Simulation summary

- NbRh4Zn3 [P4/mmm]: DFT-r2SCAN CIE 1976 lightness 79, a* value -3, b* -1, chroma in the CIE L*a*b* colour space 3
- ZrPd8 [I4/mmm, #139]: DFT-r2SCAN CIE 1976 lightness 79, a* value 0.00, b* 2, chroma in the CIE L*a*b* colour space 2
- Cu2SnS3 (dicopper tin trisulfide) [Cc, #9]: DFT-r2SCAN CIE 1976 lightness 57, a* value 6, b* -2, chroma in the CIE L*a*b* colour space 6
- Mg3Zn5 [Cmmm, #65]: DFT-r2SCAN CIE 1976 lightness 95, a* value 0.00, b* 0.00, chroma in the CIE L*a*b* colour space 0.00
- BaNiGe [P213, #198]: DFT-r2SCAN CIE 1976 lightness 79, a* value -2, b* 10, chroma in the CIE L*a*b* colour space 10
- Nb2SeS3 [R-3m, #166]: r2SCAN+rVV10 CIE 1976 lightness 63, a* value 7, b* 18, chroma in the CIE L*a*b* colour space 20
- ZrAgAu [P-6m2, #187]: DFT-r2SCAN CIE 1976 lightness 83, a* value -1, b* 1, chroma in the CIE L*a*b* colour space 1
- Nb4As3 [Cmcm, #63]: DFT-r2SCAN CIE 1976 lightness 77, a* value 0.00, b* 3, chroma in the CIE L*a*b* colour space 3
- Cr3Al [Pm-3n, #223]: DFT-r2SCAN CIE 1976 lightness 75, a* value -2, b* -1, chroma in the CIE L*a*b* colour space 2
- MnPt6Sn [P4/mmm, #123]: DFT-r2SCAN CIE 1976 lightness 82, a* value 3, b* -2, chroma in the CIE L*a*b* colour space 3
- Rh2NiAl [P4/mmm]: DFT-r2SCAN CIE 1976 lightness 82, a* value -1, b* 3, chroma in the CIE L*a*b* colour space 3
- Hf6Cu7Zn16 [Fm-3m, #225]: DFT-r2SCAN CIE 1976 lightness 80, a* value 1, b* 0.00, chroma in the CIE L*a*b* colour space 1